α-cristobalite-like CO2 (P41212)
functional: PBEsol
lowest ω_opt(Γ) (< 0 if imaginary): 159.3 cm^-1
mean electronic dielectric constant ε∞: 3.309
mean long-wavelength refractive index: 1.819
optical birefringence (extraordinary minus ordinary): 0.004
experimental value: CO2 (cubic): refractive index = 1.4 (at 589 nm, solid CO2)

Mg3Zn3S2Se4 (P3m1)
functional: PET-MAD-S 1.6 (machine-learned potential)
average volume per atom: 23 A^3/atom

TlGaF6 (R-3), +3% biaxial strain in the (0001) plane
functional: optB88-vdW
remark: doubtful
hole conductivity effective mass (directional harmonic mean): 3.464 m_e

Cs2RbAsF6 (Fm-3m)
functional: evGW@r2SCAN
calculated bandgap: 7.3 eV

CdHg4Se3STe (C2221), +2% biaxial strain in the (010) plane, other dimensions held
functional: r2SCAN
strain energy per atom: 7.398 meV per atom
average in-plane stress (σxx + σyy)/2 (tensile > 0): 1.902 GPa

MgBi2O4 (C2/m), on the lattice of CdBi2O4
functional: PBEsol
remark: doubtful
effective mass of electrons: 0.54 m_e

Sn3Se2Te (P-3m1), initial space group P-3m1
functional: SOGGA
remark: doubtful: it includes the strain energy of another functional's geometry
enthalpy of formation: -0.4 eV/atom

LiMgIr4Sn4 (Pmm2), +0.75% (001) biaxial strain
functional: PBEsol
remark: doubtful
strain energy per atom: 0.980 meV per atom

MoPt12 (Im-3)
functional: HSE06
electronic density of states near the Fermi level (within about 0.4 eV): 0.754 states/eV per atom

Li2NbVS4 (P-6m2)
functional: r2SCAN
remark: without LO-TO splitting
maximum zone-center phonon frequency (no LO-TO splitting): 466 cm^-1

Ba2CaUO6 (Fm-3m)
functional: HSE06
calculated bandgap: 4.2 eV

Ir3Zn4 (R-3m)
functional: PET-OMat-S (machine-learned potential)
remark: without LO-TO splitting
maximum zone-center phonon frequency (no LO-TO splitting): 236 cm^-1

B6As5Sb (Pm), -1% (100) biaxial strain
functional: HSE06
calculated bandgap: 1.4 eV

CaPdPO6 (P312), in the BaPdPO6 lattice
functional: HSE06
calculated bandgap: 0.0 eV

LiAlTiSe4 (I-4)
functional: PBEsol
enthalpy of formation: -0.9 eV/atom

Ti4NbCo5 (P4/mmm), -1.6% (100) biaxial strain
functional: rMS-RPBEl
remark: doubtful
electronic density of states near the Fermi level (within about 0.2 eV): 0.743 states/eV per atom
spin polarization near EF: 31.76 %
maximum spin magnetic moment on a single atom: 1.130 μ_B